Computed values

PET-OMat-S (machine-learned potential) gives Ca3S2BrCl [Cm] a bulk modulus of 29 GPa.
r2SCAN meta-GGA predicts that Rb6OTe2 [P-3m1] has a highest zone-centre vibration of the computed cell of 261.6 cm⁻¹.